First-principles data

A substitutional Cr impurity at the Ce site in fluorite ceria (under the most favourable growth conditions for the dopant, Δμ_Cr = -4.49 eV and Δμ_Ce = -8.97 eV relative to the elemental phases) was studied in r2SCAN with HSE06 band edges (remark: a lower state may be missing; not checked against measurements), where its formation energy with Fermi level at valence band top (charge -2) equals 9.29 eV.
A substitutional Na impurity at the Si site in Si₂CN₄ (silicon carbodiimide nitride) [#41] (μ_Na − μ_Na(elemental) = -1.44 eV, μ_Si − μ_Si(elemental) = -2.98 eV) was studied in r2SCAN with HSE06 band edges (remark: the host itself is unstable; the chemical potentials are unsure; not converged with the cell's size; an unsure finite-size correction; not checked against measurements), where its formation energy with Fermi level at valence band top (charge +3) equals 2.83 eV, its formation energy with Fermi level at valence band top (charge -3) equals 13.04 eV and its formation energy with Fermi level in mid gap equals 4.39 eV.
P on Zn's site in MgZn3Se4 [P-43m] (an ordered alloy, with the pure elements as reservoirs) was studied in HSE06 (remark: not checked against measurements), where its formation energy with Fermi level at valence band top (charge -1) equals 6.23 eV.
A substitutional Ag impurity at the Al site in zinc-blende aluminum phosphide [#216] (under the most favourable growth conditions for the dopant, Δμ_Ag = 0 eV and Δμ_Al = -1.42 eV relative to the elemental phases) was studied in r2SCAN with HSE06 band edges + a polaron self-interaction correction (remark: not checked against measurements), where its formation energy with Fermi level at valence band top (charge -1) equals 3.14 eV and its formation energy with Fermi level in mid gap equals 2.00 eV.
Within r2SCAN with HSE06 band edges, a substitutional B impurity at the Al site in ordered In₀.₅Al₀.₅P [#115] (under the most favourable growth conditions for the dopant, Δμ_B = -0.26 eV and Δμ_Al = -0.79 eV relative to the elemental phases) (remark: not checked against measurements) is found to have a formation energy with Fermi level at valence band top (charge +2) of 2.31 eV, a formation energy with Fermi level at valence band top (charge 0) of 1.75 eV and a formation energy with Fermi level in mid gap of 1.75 eV.
Within r2SCAN+rVV10 with HSE06 band edges, a substitutional Y impurity at the Ga site in ordered Ga₀.₅Al₀.₅Sb [#115] (ordered phase of the alloy, optimal growth conditions for incorporation, chemical potentials of -2.4 eV (Y) and 0 eV (Ga) relative to their elemental references) (remark: the defect may not keep this charge in a larger cell; not checked against measurements) is found to have a formation energy with Fermi level at valence band top (charge +1) of 2.56 eV and a formation energy with Fermi level at valence band top (charge -1) of 3.92 eV.
Within r2SCAN with HSE06 band edges, a substitutional Y impurity at the Ga site in ordered Ga₀.₇₅Al₀.₂₅P [#215] (ordered phase of the alloy, optimal growth conditions for incorporation, chemical potentials of -2.7 eV (Y) and 0 eV (Ga) relative to their elemental references) (remark: not converged with the cell's size; not checked against measurements) is found to have a formation energy with Fermi level at valence band top (charge 0) of 2.46 eV and a formation energy with Fermi level in mid gap of 2.46 eV.
Interstitial Pt in rhombohedral bismuth telluride [#166] (best-case growth conditions for incorporation, μ_Pt = -0.6 eV with the elemental standard state as zero) was studied in r2SCAN+rVV10 with HSE06 band edges (remark: a lower state may be missing; the defect may not keep this charge in a larger cell; not checked against measurements), where its formation energy with Fermi level at valence band top (charge +3) equals 1.39 eV and its formation energy with Fermi level at valence band top (charge +1) equals 1.43 eV.
Within r2SCAN with HSE06 band edges, Ag on Ga's site in zinc-blende GaP [F-43m] (in the growth that favours it most, with chemical potentials relative to the elements of 0 eV for Ag and -0.97 eV for Ga) (remark: not checked against measurements) is found to have a formation energy with Fermi level at valence band top (charge 0) of 2.25 eV and a formation energy with Fermi level at valence band top (charge -2) of 3.71 eV.
Within r2SCAN with HSE06 band edges, a substitutional Ir impurity at the Ta site in Aurivillius-phase strontium bismuth tantalate [#36] (under the most favourable growth conditions for the dopant, Δμ_Ir = -0.71 eV and Δμ_Ta = -8.93 eV relative to the elemental phases) (remark: not checked against measurements) is found to have a formation energy with Fermi level at valence band top (charge +4) of -2.85 eV, a formation energy with Fermi level at valence band top (charge +3) of -2.44 eV, a formation energy with Fermi level at valence band top (charge +2) of -1.79 eV, a formation energy with Fermi level at valence band top (charge +1) of -0.97 eV, a formation energy with Fermi level at valence band top (charge 0) of 0.46 eV and a formation energy with Fermi level at valence band top (charge -1) of 2.60 eV.
Within r2SCAN with HSE06 band edges, a substitutional Na impurity at the Ge site in zinc-blende Ge₀.₅Si₀.₅ (under the most favourable growth conditions for the dopant, Δμ_Na = -0.42 eV and Δμ_Ge = 0 eV relative to the elemental phases) (remark: not checked against measurements) is found to have a formation energy with Fermi level at valence band top (charge +1) of 4.13 eV, a formation energy with Fermi level at valence band top (charge 0) of 4.40 eV, a formation energy with Fermi level at valence band top (charge -2) of 5.76 eV, a formation energy with Fermi level at valence band top (charge -3) of 6.97 eV and a formation energy with Fermi level in mid gap of 4.40 eV.
Sr on Sc's site in cubic Sc2O3 [Ia-3] (on the 8a site with 6 O neighbours at a mean 2.12 Å, in the growth that favours it most, with chemical potentials relative to the elements of -5.11 eV for Sr and -8.01 eV for Sc) was studied in r2SCAN with HSE06 band edges + a polaron self-interaction correction (remark: a lower state may be missing; not checked against measurements), where its formation energy with Fermi level at valence band top (charge 0) equals 2.62 eV.